Simulation summary

Co replacing Cu at the Σ5 (310) symmetric tilt boundary about [001] in the θ phase CuAl₂, one solute per 0.91 nm² of boundary area by r2SCAN (remark: not checked against measurements) => segregation energy at the most stable site, relative to a substitutional site in bulk CuAl₂ (negative = favorable segregation) -0.09 eV